Calculated properties

## Be3MgS3Se (P3m1)
BLYP+U results
frequency of the lowest Γ-point optical mode (negative values denote imaginary frequencies): 81.64 cm^-1
average high-frequency dielectric constant: 4.928
isotropically averaged refractive index n(λ → ∞): 2.220
signed birefringence (n$_ε$ − n$_ω$): 0.010

## tetragonal SiS$_2$, (001) biaxial strain, ε$_∥$ = +1.6%, ε$_⊥$ = 0
r²SCAN results
nearest-neighbor distance averaged over all atoms: 2.141 Å
minimum first-shell distance around S: 2.141 Å
first-shell S bond distance (max.): 2.141 Å

## Au$_2$SnSTe$_2$ (P3m1)
HSE06 results
remark: without LO-TO splitting
ω$_{max}$(Γ): 173 cm^-1

## LaYSn$_2$ (P4/mmm)
HISS results
remark: doubtful
Fermi-surface average of v$_F$: 4.077 10⁵ m/s